According to HSE06, rock-salt CaS has a net magnetic moment μ of 0.00 Bohr magnetons per atom.
According to r2SCAN, LiCaBi (#194) has a net magnetic moment μ of 0.00 Bohr magnetons per atom.
According to r2SCAN+rVV10, Na2Se3 (#36) has a net magnetic moment μ of 0.00 Bohr magnetons per atom.
At the PBE level, Ra2ScPaO6 (#225) shows a net magnetic moment μ of 0.00 Bohr magnetons per atom.
At the r2SCAN+D4 level, GePOBr7 (#146) shows a net magnetic moment μ of 0.00 Bohr magnetons per atom.
At the r2SCAN+rVV10 level, Th3Bi4 (#220) shows a net magnetic moment μ of 0.00 Bohr magnetons per atom.
According to PBE, Na2Pd (#129) has a net magnetic moment μ of 0.00 Bohr magnetons per atom.
At the r2SCAN level, Sr2Pd2Ge (#43) shows a net magnetic moment μ of 0.00 Bohr magnetons per atom.